Computed values

- Σ3 (111)[1-10] symmetric tilt grain boundary in L12 Al3Sc, loaded along the interface normal at 0 K with lateral lattice parameters held, 40-site bicrystal, 5.8 Å narrowest in-plane repeat, 12 Å between GBs, 450 eV cutoff, strain with respect to the clean bicrystal's length: DFT-r2SCAN Al–Al separation of the most stretched neighbour pair at the critical strain (peak stress) 3.26 angstrom, radius of the largest void at peak stress, measured to the nearest nucleus 2.1 angstrom, maximum relative lateral slip of neighbor atoms at the stress maximum 0.1 angstrom